{"compound": "Al3BN4", "space_group": "P-43m, no. 215", "system": "at 6 GPa", "method": "r2SCAN+D4", "static dielectric constant": 9.2}
{"compound": "ZnSr2O3", "space_group": "Immm, no. 71", "method": "hybrid DFT (HSE06)", "E_form [eV/atom]": -2.25}
{"compound": "Cu4Hg", "space_group": "I4/m, no. 87", "system": "+2% uniaxial strain along [110], other dimensions held", "method": "PET-OMat-S (machine-learned potential)", "remark": "without LO-TO splitting", "maximum zone-center phonon frequency (no LO-TO splitting) [cm^-1]": 178}
{"compound": "RbCdAs", "space_group": "P4/nmm", "method": "SevenNet-0 (machine-learned potential)", "E_form [eV/atom]": -0.43}
{"compound": "ScLaF6", "space_group": "Fm-3m, no. 225", "method": "hybrid DFT (HSE06)", "D_calc [g/cm^3]": 2.992, "average distance from each atom to its closest neighbor [Å]": 2.064, "unit cell dimension a [Å]": 8.712, "mean bond length between the Sc site and its 6 nearest neighbours [Å]": 2.026}
{"compound": "In4Ba3O9", "space_group": "R-3, no. 148", "method": "DFT (PBEsol)", "B_0 [GPa]": 117}
{"compound": "Hg2SiS4", "space_group": "I-42m", "method": "OFR2", "m_e* [m₀]": 0.20}
{"compound": "MgHg3Se4", "space_group": "P-43m", "method": "DFT (r2SCAN)", "remark": "doubtful: the gap is so narrow that the bands may be inverted", "directionally averaged hole effective mass (harmonic mean) [m₀]": 0.095}
{"compound": "Mg2Pd2Sc", "space_group": "P-3m1, no. 164", "system": "on the lattice of ScPd2In2", "method": "revTPSS", "density of electronic states g(E) within roughly 0.2 eV on either side of the Fermi level [states/eV per atom]": 0.559}
{"compound": "ZrTiTe4", "space_group": "C2/m", "system": "at 1 GPa", "method": "r2SCAN+D3(BJ)", "density of electronic states g(E) within roughly 0.2 eV on either side of the Fermi level [states/eV per atom]": 0.324}
{"compound": "Ba3In2Zn", "space_group": "P4/mmm", "method": "DFT (r2SCAN)", "atomic volume [A^3/atom]": 37.1}
{"compound": "Ag2SrBaP2", "space_group": "P-3m1, no. 164", "method": "DFT (PBEsol)", "E_form [eV/atom]": -0.78}
{"compound": "ZnMg6O7", "space_group": "I4/mmm, no. 139", "method": "SevenNet-0 (machine-learned potential)", "Hill-averaged shear modulus G_H [GPa]": 85.22, "Young's modulus (Voigt–Reuss–Hill average) [GPa]": 212.8, "elastic stiffness coefficient c11 [GPa]": 264.4, "elastic stiffness coefficient c12 [GPa]": 62.76, "elastic stiffness coefficient c13 [GPa]": 94.60, "elastic stiffness coefficient c33 [GPa]": 235.5}
{"compound": "Sn2Au", "space_group": "R-3m, no. 166", "system": "+2.25% shear strain between [11-20] and [0001]", "method": "HISS", "remark": "doubtful: it relaxed to a cell whose proportions differ from the given one's by over 8%", "computed E_gap [eV]": 0.00, "lab value": "unstrained Sn2Au (Pbca): band gap = 0 eV (a metal, no gap)"}
{"compound": "BiBa", "space_group": "P-6m2, no. 187", "method": "DFT (LDA)", "remark": "doubtful: it includes the strain energy of another functional's geometry", "E_form [eV/atom]": -0.87}
{"compound": "AgZn2Nb", "space_group": "P4/mmm, no. 123", "method": "WC", "density of electronic states g(E) within roughly 0.2 eV on either side of the Fermi level [states/eV per atom]": 0.386, "mean Fermi speed [10⁵ m/s]": 6.077}
{"compound": "L12 PdPt3", "system": "on the lattice of Pt3Ag", "method": "DFT (PBEsol)", "density of electronic states g(E) within roughly 0.2 eV on either side of the Fermi level [states/eV per atom]": 1.881, "direction-averaged Drude plasma frequency [eV]": 7.559, "ρ × λ (directional average) [10⁻¹⁶ Ω m²]": 4.138}
{"compound": "Zr2SSeTe2", "space_group": "P3m1, no. 156", "system": "-1% biaxial strain in the (0001) plane", "method": "r2SCAN+rVV10", "unit cell dimension a [Å]": 3.823, "length of lattice vector c [Å]": 12.93, "D_calc [g/cm^3]": 5.565, "average distance from each atom to its closest neighbor [Å]": 2.712, "shortest Te nearest-neighbour distance [Å]": 2.902, "first-shell Te bond distance (max.) [Å]": 2.913}
{"compound": "ZnAg3V2", "space_group": "P4/mmm, no. 123", "method": "r2SCAN+rVV10", "remark": "not the ground state; doubtful", "density of electronic states g(E) within roughly 0.2 eV on either side of the Fermi level [states/eV per atom]": 1.023}
{"compound": "CdRbP", "space_group": "P4/nmm, no. 129", "method": "optPBE-vdW", "elastic stiffness coefficient c13 [GPa]": 16.23, "elastic stiffness coefficient c33 [GPa]": 40.94, "elastic stiffness coefficient c44 [GPa]": 11.34, "ν (Hill average)": 0.267, "isotropic aggregate V_P [km/s]": 3.306, "polycrystalline shear wave velocity [km/s]": 1.864}
{"compound": "fergusonite NbLuO4", "system": "+2% biaxial strain in the (001) plane", "method": "PBEsol0+SOC", "remark": "without LO-TO splitting", "maximum zone-center phonon frequency (no LO-TO splitting) [cm^-1]": 829}
{"compound": "Sr2GeI6", "space_group": "R-3m, no. 166", "method": "optB88-vdW", "lowest optical phonon frequency at Γ (imaginary shown as negative) [cm^-1]": 18.94}
{"compound": "SnIn", "space_group": "P-6m2, no. 187", "method": "DFT (r2SCAN)", "density of electronic states g(E) within roughly 0.2 eV on either side of the Fermi level [states/eV per atom]": 0.523, "mean Fermi speed [10⁵ m/s]": 12.53, "direction-averaged Drude plasma frequency [eV]": 10.12, "Drude ħω_p (ab-plane component) [eV]": 10.20, "c-axis Drude plasma frequency [eV]": 9.964, "ρ × λ (directional average) [10⁻¹⁶ Ω m²]": 7.078}
{"compound": "MgC2", "space_group": "P42/mnm, no. 136", "method": "DFT (LDA)", "E_form [eV/atom]": 0.52, "lab value": "formation enthalpy = 20 kcal/mol, or 0.289 eV/atom (298 K)"}